Relaxed structures from a DFT study of interstitial Li at the P core of the Lomer edge dislocation in GaP (F-43m)

They can include metastable forms and reference structures, such as a clean host or a free molecule. Learned potentials proposed many of the starting structures, and made any amorphous part.

The defect in the dipole's cell (Ga280LiP280, charge -1), relaxed in r2SCAN:
561
Lattice="19.1433 -19.3605 -1.9294 19.1434 19.3605 1.9258 0 0 15.4207" pbc="T T T"
Ga 19.166 -17.299 -0.003
P 17.377 -15.85 -0.002
P 21.185 -15.921 -0.003
Ga 19.668 -11.766 -0.002
Ga 23.498 -11.813 -0.003
Ga 15.913 -11.672 -0.002
Ga 12.148 -11.514 -0.002
P 25.497 -10.474 -0.004
P 21.605 -10.386 -0.003
P 10.21 -10.258 -0.001
P 14.08 -10.263 -0.002
P 17.826 -10.336 -0.003
Ga 8.299 -6.415 -0.001
Ga 12.124 -6.418 -0.003
Ga 15.881 -6.312 -0.003
Ga 19.608 -6.223 -0.003
Ga 23.477 -6.215 -0.004
Ga 27.403 -6.154 -0.004
Ga 31.32 -6.152 -0.004
P 10.213 -5.162 -0.002
P 6.463 -5.024 -0.002
P 13.962 -5.027 -0.005
P 17.668 -4.841 -0.003
P 21.489 -4.835 -0.006
P 25.381 -4.786 -0.004
P 33.337 -4.775 -0.005
P 29.363 -4.703 -0.005
Ga 8.998 -1.191 -0.002
Ga 11.42 -1.191 -0.002
Ga 5.321 -0.792 -0.001
Ga 15.092 -0.79 -0.006
Ga 1.463 -0.711 -0.001
Ga 18.959 -0.715 -0.009
Ga 22.878 -0.681 -0.011
Ga 35.859 -0.666 -0.004
Ga 26.79 -0.594 -0.005
Ga 31.922 -0.585 -0.003
P 18.784 -18.645 1.925
Ga 21.398 -14.555 1.924
Ga 17.596 -14.498 1.925
P 23.409 -13.208 1.924
P 19.554 -13.129 1.925
P 15.839 -12.994 1.925
Ga 10.211 -8.968 1.926
Ga 14.073 -8.971 1.926
Ga 17.832 -8.998 1.925
Ga 21.614 -8.998 1.925
Ga 25.496 -9.042 1.924
P 8.278 -7.704 1.926
P 12.146 -7.706 1.926
P 15.954 -7.626 1.925
P 19.701 -7.592 1.925
P 23.547 -7.62 1.924
P 27.423 -7.589 1.924
Ga 10.211 -3.883 1.925
Ga 6.577 -3.716 1.926
Ga 13.84 -3.723 1.922
Ga 17.477 -3.488 1.926
Ga 21.318 -3.466 1.922
Ga 25.269 -3.386 1.924
Ga 33.462 -3.37 1.923
Ga 29.361 -3.259 1.922
P 8.454 -2.432 1.924
P 11.968 -2.429 1.925
P 4.918 -2.13 1.926
P 15.501 -2.133 1.92
P 19.306 -2.074 1.913
P 23.174 -2.048 1.918
P 35.549 -2.032 1.923
P 27.183 -1.935 1.923
P 31.54 -1.93 1.924
Ga 7.855 1.826 1.926
Ga 12.546 1.83 1.92
Ga 3.884 2.012 1.927
Ga 16.499 2.019 1.897
Ga 20.47 2.059 1.85
Ga 24.168 2.123 1.919
Ga 34.543 2.125 1.924
Ga 27.703 2.553 1.926
Ga 31.004 2.557 1.923
P 10.21 2.978 1.925
P 5.991 3.326 1.926
P 14.415 3.335 1.923
P 18.374 3.464 1.896
P 22.206 3.54 1.917
P 25.763 3.767 1.924
P 32.945 3.767 1.924
P 29.352 4.107 1.925
Ga 8.275 7.404 1.926
Ga 12.148 7.41 1.925
Ga 16.065 7.566 1.921
Ga 19.892 7.618 1.921
Ga 23.651 7.695 1.924
Ga 27.416 7.847 1.924
P 10.212 8.868 1.926
P 14.068 8.895 1.926
P 17.957 8.99 1.924
P 21.74 9.034 1.924
P 25.485 9.1 1.925
Ga 19.96 13.147 1.925
Ga 23.687 13.054 1.924
Ga 16.098 13.16 1.925
P 18.084 14.537 1.925
P 21.9 14.522 1.925
Ga 19.165 -17.299 3.852
P 17.377 -15.85 3.853
P 21.185 -15.921 3.852
Ga 19.668 -11.766 3.853
Ga 23.498 -11.813 3.852
Ga 15.913 -11.672 3.853
Ga 12.148 -11.514 3.854
P 25.498 -10.474 3.852
P 21.605 -10.386 3.853
P 10.21 -10.258 3.854
P 14.08 -10.263 3.853
P 17.826 -10.336 3.853
Ga 8.299 -6.415 3.854
Ga 12.125 -6.417 3.853
Ga 15.88 -6.312 3.853
Ga 19.61 -6.225 3.853
Ga 23.478 -6.216 3.852
Ga 27.404 -6.153 3.852
Ga 31.32 -6.15 3.852
P 10.213 -5.161 3.854
P 6.463 -5.024 3.854
P 13.962 -5.025 3.853
P 17.669 -4.843 3.853
P 21.489 -4.835 3.852
P 25.381 -4.785 3.853
P 33.337 -4.774 3.851
P 29.363 -4.7 3.852
Ga 8.992 -1.195 3.853
Ga 11.412 -1.196 3.854
Ga 5.32 -0.792 3.854
Ga 15.03 -0.835 3.853
Ga 18.979 -0.766 3.852
Ga 1.463 -0.711 3.855
Ga 22.905 -0.701 3.853
Ga 35.859 -0.665 3.851
Ga 26.789 -0.599 3.851
Ga 31.923 -0.586 3.852
P 7.426 0.511 3.854
P 12.977 0.516 3.853
P 16.842 0.631 3.852
P 3.519 0.666 3.855
P 20.786 0.725 3.854
P 24.661 0.814 3.852
P 34.051 0.802 3.852
P 28.235 1.279 3.853
P 30.47 1.283 3.85
Li 18.68 2.088 3.854
Ga 10.209 4.444 3.853
Ga 6.154 4.709 3.854
Ga 14.257 4.716 3.853
Ga 18.152 4.87 3.853
Ga 21.96 4.877 3.852
Ga 25.66 5.085 3.853
Ga 33.045 5.086 3.851
Ga 29.352 5.351 3.852
P 8.252 5.958 3.854
P 12.167 5.964 3.853
P 16.138 6.17 3.854
P 20.011 6.257 3.852
P 23.723 6.371 3.853
P 27.42 6.566 3.852
P 31.283 6.566 3.852
Ga 10.215 10.314 3.854
Ga 14.076 10.327 3.854
Ga 17.952 10.379 3.853
Ga 21.734 10.373 3.853
Ga 25.493 10.393 3.852
P 23.615 11.738 3.852
P 12.15 11.774 3.854
P 16.02 11.754 3.853
P 19.867 11.777 3.853
Ga 18.263 15.914 3.853
Ga 22.089 15.881 3.853
P 20.27 17.298 3.853
P 18.784 -18.645 5.78
Ga 21.398 -14.555 5.78
Ga 17.596 -14.498 5.781
P 23.409 -13.208 5.78
P 19.554 -13.129 5.781
P 15.839 -12.994 5.781
Ga 10.211 -8.968 5.781
Ga 14.073 -8.971 5.781
Ga 17.832 -8.997 5.78
Ga 21.614 -8.998 5.781
Ga 25.496 -9.042 5.779
P 8.278 -7.704 5.781
P 12.146 -7.706 5.781
P 15.954 -7.626 5.781
P 19.701 -7.592 5.781
P 23.548 -7.62 5.78
P 27.423 -7.589 5.78
Ga 10.211 -3.883 5.782
Ga 6.577 -3.716 5.782
Ga 13.84 -3.723 5.785
Ga 17.478 -3.488 5.78
Ga 21.317 -3.466 5.782
Ga 25.268 -3.386 5.782
Ga 33.462 -3.37 5.779
Ga 29.36 -3.259 5.783
P 8.454 -2.432 5.783
P 11.968 -2.429 5.782
P 4.918 -2.13 5.782
P 15.501 -2.133 5.787
P 19.306 -2.074 5.792
P 23.173 -2.048 5.79
P 35.549 -2.032 5.778
P 27.181 -1.935 5.781
P 31.54 -1.93 5.78
Ga 7.855 1.826 5.782
Ga 12.546 1.83 5.787
Ga 3.884 2.012 5.782
Ga 16.499 2.018 5.807
Ga 24.167 2.123 5.785
Ga 34.543 2.125 5.779
Ga 27.703 2.553 5.781
Ga 31.004 2.557 5.777
P 10.211 2.978 5.782
P 5.991 3.326 5.782
P 14.415 3.335 5.783
P 18.375 3.464 5.811
P 22.206 3.541 5.787
P 25.762 3.767 5.781
P 32.945 3.767 5.779
P 29.352 4.107 5.779
Ga 8.275 7.404 5.782
Ga 12.148 7.41 5.783
Ga 16.065 7.566 5.786
Ga 19.892 7.618 5.784
Ga 23.651 7.694 5.781
Ga 27.416 7.847 5.78
P 10.212 8.867 5.782
P 14.068 8.895 5.783
P 17.957 8.99 5.781
P 21.74 9.034 5.781
P 25.485 9.1 5.78
Ga 19.96 13.147 5.781
Ga 23.687 13.054 5.78
Ga 16.098 13.16 5.781
P 18.084 14.537 5.781
P 21.9 14.522 5.78
Ga 20.47 2.059 5.858
Ga 19.165 -17.299 7.707
P 17.376 -15.851 7.708
P 21.185 -15.921 7.707
Ga 19.668 -11.766 7.708
Ga 23.498 -11.813 7.707
Ga 15.913 -11.672 7.708
Ga 12.149 -11.514 7.709
P 25.497 -10.473 7.707
P 21.605 -10.386 7.708
P 10.211 -10.257 7.709
P 14.08 -10.263 7.708
P 17.826 -10.336 7.708
Ga 8.299 -6.415 7.709
Ga 12.124 -6.418 7.709
Ga 15.881 -6.312 7.709
Ga 19.609 -6.223 7.708
Ga 23.477 -6.215 7.708
Ga 27.403 -6.154 7.709
Ga 31.319 -6.152 7.708
P 10.213 -5.161 7.709
P 6.463 -5.024 7.71
P 13.962 -5.027 7.711
P 17.668 -4.841 7.709
P 21.489 -4.835 7.711
P 25.381 -4.786 7.71
P 33.337 -4.775 7.706
P 29.363 -4.703 7.709
Ga 8.998 -1.191 7.709
Ga 11.42 -1.191 7.71
Ga 5.321 -0.792 7.71
Ga 15.092 -0.79 7.713
Ga 1.463 -0.711 7.71
Ga 18.959 -0.715 7.713
Ga 22.878 -0.682 7.718
Ga 35.859 -0.666 7.706
Ga 26.79 -0.594 7.709
Ga 31.922 -0.585 7.707
P 7.427 0.51 7.71
P 12.992 0.514 7.711
P 3.519 0.666 7.71
P 16.901 0.666 7.714
P 20.797 0.693 7.741
P 24.664 0.805 7.71
P 34.051 0.802 7.707
P 28.236 1.281 7.71
P 30.471 1.285 7.706
Ga 10.209 4.445 7.711
Ga 6.154 4.709 7.71
Ga 14.258 4.717 7.716
Ga 21.965 4.882 7.72
Ga 25.66 5.086 7.709
Ga 33.045 5.086 7.706
Ga 29.352 5.351 7.707
P 8.252 5.958 7.709
P 12.167 5.964 7.71
P 16.145 6.165 7.712
P 20.008 6.25 7.709
P 23.726 6.375 7.711
P 27.421 6.566 7.708
P 31.284 6.565 7.707
Ga 10.215 10.314 7.709
Ga 14.076 10.327 7.711
Ga 17.952 10.378 7.71
Ga 21.734 10.373 7.709
Ga 25.493 10.393 7.708
P 23.615 11.739 7.708
P 12.15 11.774 7.709
P 16.021 11.753 7.709
P 19.867 11.777 7.708
Ga 18.263 15.914 7.708
Ga 22.089 15.881 7.708
P 20.27 17.298 7.708
Ga 18.157 4.846 7.754
P 18.784 -18.645 9.635
Ga 21.398 -14.555 9.635
Ga 17.596 -14.498 9.636
P 23.409 -13.208 9.635
P 19.554 -13.129 9.636
P 15.839 -12.994 9.636
Ga 10.211 -8.968 9.637
Ga 14.073 -8.971 9.636
Ga 17.832 -8.997 9.636
Ga 21.613 -8.997 9.636
Ga 25.495 -9.042 9.635
P 8.278 -7.703 9.637
P 12.146 -7.707 9.637
P 15.954 -7.626 9.636
P 19.7 -7.592 9.636
P 23.547 -7.619 9.636
P 27.422 -7.589 9.636
Ga 10.212 -3.883 9.637
Ga 6.579 -3.715 9.637
Ga 13.844 -3.716 9.637
Ga 17.479 -3.483 9.637
Ga 21.312 -3.455 9.636
Ga 25.263 -3.382 9.638
Ga 33.462 -3.37 9.633
Ga 29.359 -3.258 9.635
P 8.456 -2.43 9.637
P 11.969 -2.429 9.637
P 4.919 -2.129 9.637
P 15.505 -2.129 9.637
P 19.3 -2.066 9.637
P 23.174 -2.045 9.642
P 35.549 -2.032 9.633
P 27.18 -1.934 9.636
P 31.54 -1.93 9.635
Ga 7.857 1.827 9.637
Ga 12.553 1.831 9.639
Ga 3.884 2.012 9.637
Ga 16.527 2.018 9.64
Ga 20.404 2.068 9.65
Ga 24.159 2.125 9.637
Ga 34.542 2.125 9.634
Ga 27.7 2.555 9.637
Ga 31.003 2.558 9.634
P 10.211 2.977 9.637
P 5.992 3.326 9.637
P 14.425 3.329 9.637
P 18.376 3.44 9.642
P 22.185 3.522 9.638
P 25.758 3.766 9.636
P 32.945 3.767 9.634
P 29.35 4.107 9.635
Ga 8.274 7.405 9.637
Ga 12.148 7.411 9.638
Ga 16.065 7.562 9.642
Ga 19.893 7.613 9.64
Ga 23.653 7.697 9.638
Ga 27.416 7.847 9.635
P 10.212 8.868 9.637
P 14.069 8.895 9.638
P 17.957 8.988 9.636
P 21.74 9.033 9.636
P 25.487 9.102 9.636
Ga 19.96 13.147 9.636
Ga 23.687 13.054 9.636
Ga 16.097 13.16 9.636
P 18.084 14.537 9.636
P 21.9 14.522 9.636
Ga 19.165 -17.299 11.563
P 17.376 -15.851 11.563
P 21.185 -15.921 11.562
Ga 19.668 -11.766 11.563
Ga 23.498 -11.813 11.562
Ga 15.913 -11.672 11.563
Ga 12.149 -11.514 11.564
P 25.497 -10.474 11.562
P 21.604 -10.386 11.563
P 10.21 -10.258 11.564
P 14.08 -10.263 11.564
P 17.826 -10.336 11.563
Ga 8.299 -6.414 11.565
Ga 12.125 -6.416 11.564
Ga 15.88 -6.311 11.563
Ga 19.609 -6.222 11.563
Ga 23.475 -6.213 11.562
Ga 27.402 -6.153 11.563
Ga 31.319 -6.15 11.562
P 10.213 -5.161 11.564
P 6.463 -5.023 11.564
P 13.962 -5.024 11.564
P 17.668 -4.841 11.563
P 21.487 -4.832 11.563
P 25.38 -4.785 11.564
P 33.337 -4.774 11.561
P 29.362 -4.7 11.563
Ga 8.999 -1.191 11.564
Ga 11.421 -1.19 11.564
Ga 5.322 -0.791 11.565
Ga 15.097 -0.789 11.564
Ga 1.463 -0.711 11.565
Ga 18.96 -0.711 11.563
Ga 22.862 -0.672 11.564
Ga 35.859 -0.666 11.561
Ga 26.784 -0.593 11.562
Ga 31.922 -0.585 11.562
P 7.427 0.511 11.564
P 12.994 0.514 11.564
P 3.519 0.666 11.565
P 16.902 0.668 11.562
P 20.786 0.712 11.564
P 24.658 0.806 11.562
P 34.05 0.802 11.562
P 28.234 1.281 11.564
P 30.47 1.284 11.561
Ga 10.21 4.445 11.564
Ga 6.154 4.709 11.564
Ga 14.263 4.716 11.563
Ga 18.163 4.818 11.564
Ga 21.962 4.876 11.562
Ga 25.66 5.086 11.563
Ga 33.045 5.086 11.562
Ga 29.352 5.351 11.562
P 8.252 5.958 11.564
P 12.169 5.963 11.564
P 16.153 6.158 11.564
P 20.005 6.244 11.562
P 23.724 6.371 11.563
P 27.421 6.566 11.562
P 31.284 6.566 11.562
Ga 10.214 10.314 11.564
Ga 14.075 10.327 11.565
Ga 17.951 10.378 11.563
Ga 21.734 10.373 11.563
Ga 25.494 10.395 11.563
P 23.615 11.739 11.563
P 12.15 11.774 11.565
P 16.02 11.753 11.564
P 19.866 11.777 11.563
Ga 18.263 15.914 11.563
Ga 22.089 15.881 11.563
P 20.271 17.298 11.563
P 18.784 -18.645 13.49
Ga 21.398 -14.555 13.49
Ga 17.596 -14.498 13.491
P 23.409 -13.208 13.49
P 19.554 -13.129 13.491
P 15.839 -12.994 13.491
Ga 10.211 -8.968 13.491
Ga 14.073 -8.971 13.491
Ga 17.832 -8.997 13.49
Ga 21.613 -8.997 13.491
Ga 25.495 -9.042 13.489
P 8.278 -7.705 13.492
P 12.146 -7.707 13.491
P 15.954 -7.626 13.491
P 19.7 -7.592 13.49
P 23.547 -7.619 13.489
P 27.422 -7.589 13.489
Ga 10.212 -3.882 13.491
Ga 6.578 -3.715 13.492
Ga 13.844 -3.716 13.49
Ga 17.478 -3.483 13.49
Ga 21.312 -3.455 13.489
Ga 25.262 -3.382 13.489
Ga 33.462 -3.37 13.489
Ga 29.358 -3.257 13.49
P 8.456 -2.43 13.491
P 11.969 -2.429 13.491
P 4.919 -2.129 13.492
P 15.505 -2.129 13.49
P 19.3 -2.066 13.488
P 23.173 -2.045 13.486
P 35.549 -2.032 13.489
P 27.179 -1.934 13.489
P 31.54 -1.929 13.49
Ga 7.857 1.827 13.491
Ga 12.554 1.832 13.489
Ga 3.884 2.012 13.493
Ga 16.527 2.018 13.484
Ga 20.404 2.069 13.478
Ga 24.158 2.125 13.487
Ga 34.542 2.125 13.489
Ga 27.7 2.554 13.491
Ga 31.003 2.558 13.488
P 10.211 2.977 13.491
P 5.992 3.326 13.492
P 14.425 3.329 13.489
P 18.376 3.44 13.486
P 22.185 3.522 13.488
P 25.758 3.766 13.49
P 32.945 3.767 13.489
P 29.35 4.107 13.49
Ga 8.274 7.404 13.491
Ga 12.149 7.41 13.49
Ga 16.065 7.561 13.486
Ga 19.893 7.613 13.485
Ga 23.653 7.697 13.488
Ga 27.416 7.847 13.49
P 10.212 8.867 13.491
P 14.069 8.894 13.491
P 17.957 8.987 13.489
P 21.74 9.032 13.49
P 25.487 9.102 13.49
Ga 19.96 13.147 13.491
Ga 23.687 13.054 13.49
Ga 16.097 13.16 13.491
P 18.084 14.537 13.491
P 21.9 14.523 13.491
P 7.427 0.511 15.419
P 12.992 0.514 15.417
P 3.519 0.666 15.42
P 16.901 0.667 15.411
P 20.797 0.693 15.387
P 24.664 0.805 15.414
P 34.051 0.802 15.417
P 28.236 1.281 15.418
P 30.471 1.285 15.415
Ga 10.209 4.445 15.417
Ga 6.154 4.709 15.419
Ga 14.258 4.716 15.411
Ga 18.157 4.847 15.374
Ga 21.964 4.882 15.405
Ga 25.66 5.086 15.417
Ga 33.045 5.086 15.417
Ga 29.352 5.351 15.418
P 8.252 5.958 15.419
P 12.167 5.964 15.418
P 16.145 6.164 15.417
P 20.008 6.251 15.417
P 23.726 6.375 15.416
P 27.421 6.566 15.418
P 31.284 6.565 15.417
Ga 10.215 10.314 15.419
Ga 14.076 10.327 15.418
Ga 17.952 10.378 15.416
Ga 21.734 10.373 15.417
Ga 25.493 10.393 15.418
P 23.615 11.738 15.417
P 12.151 11.773 15.419
P 16.021 11.753 15.418
P 19.867 11.777 15.418
Ga 18.263 15.914 15.419
Ga 22.089 15.881 15.418
P 20.271 17.298 15.418
